DFT results

Q: What does revPBE give for Cu₂AlGaO₄ in P312 (remark: doubtful: it includes the strain energy of another functional's geometry)?
A: The formation energy per atom is -1.50 eV atom⁻¹.

Task: estimate the DFT-PBEsol result for In₆AlAs₅Sb₂ in Cm.
Answer: formation energy per atom -0.17 eV atom⁻¹

Q: What does SCAN give for Al₄As₃P in P-43m?
A: The formation energy per atom is -0.63 eV atom⁻¹.

Q: What does DFT (LDA) give for C15 HfNi₂?
A: The formation energy per atom is -0.55 eV atom⁻¹.

Q: What does DFT-PBE give for V₃MnFeGe₃ in P-31m?
A: The formation energy per atom is -0.22 eV atom⁻¹.

Q: What does DFT-PBE give for magnesium germanium nitride in P3m1?
A: The formation energy per atom is -0.34 eV atom⁻¹.

Task: estimate the PET-OMat-S (machine-learned potential) result for Ga₃Al₂As₄Sb in R3m.
Answer: formation energy per atom -0.33 eV atom⁻¹

Q: What does PET-OMAD-S (machine-learned potential) give for AlBN2 in Cmm2 (remark: doubtful: it includes the strain energy of another functional's geometry)?
A: The formation energy per atom is -0.85 eV atom⁻¹.

Q: What does DFT (LDA) give for CsTlI₃ in Pm-3m?
A: The formation energy per atom is -1.15 eV atom⁻¹.

Q: What does RPBE give for BaLaFe₂O₆ in Fm-3m (spins ferromagnetic)?
A: The formation energy per atom is -1.99 eV atom⁻¹.

Task: estimate the DFT (LDA) result for SbGe₂BiSe₅ in P3m1 (remark: doubtful: it includes the strain energy of another functional's geometry).
Answer: formation energy per atom -0.22 eV atom⁻¹

Task: estimate the DFT-PBEsol result for Cu₂P₂Se₇ in C2/m.
Answer: formation energy per atom 0.10 eV atom⁻¹

Task: estimate the DFT-PBEsol result for SnGeSi₂O₈ in Cmm2.
Answer: formation energy per atom -2.22 eV atom⁻¹

Task: estimate the DFT-r2SCAN result for ZrHfO₄ in P-4m2 (remark: doubtful: it includes the strain energy of another functional's geometry).
Answer: formation energy per atom -3.82 eV atom⁻¹

Task: estimate the DFT-PBEsol result for dicalcium germanide in P6₃/mmc.
Answer: formation energy per atom -0.61 eV atom⁻¹

Q: What does SCAN give for InVP₂I₂ in P-6m2 (remark: doubtful: it includes the strain energy of another functional's geometry)?
A: The formation energy per atom is -0.25 eV atom⁻¹.